Calculated properties

crystal  case  method  remark  molecular adsorption energy (negative if bound) [eV]
amorphous SiO2 film surface with an areal OH density of 4.1/nm²  trichloro(cyclopentadienyl)hafnium adsorbed on a full inhibitor layer of bis(dimethylamino)dimethylsilane (bound by SiMe2(NMe2)2 + H* → SiC4H12N* + C2H7N; 2.1 per nm²), 1.45 nm² cell  r2SCAN+rVV10  not checked against measurements; one patch of a glass that a learned potential made; the slab has a lower form  -0.77
bare TiN(100) surface  MoOCl4 adsorbed on a full inhibitor layer of ethanol (bound by EtOH → C2H5O* + ½ H2; 6.7 per nm²), less one molecule per cell,, 1.78 nm² cell  rev-vdW-DF2//r2SCAN+rVV10  not checked against measurements  -2.04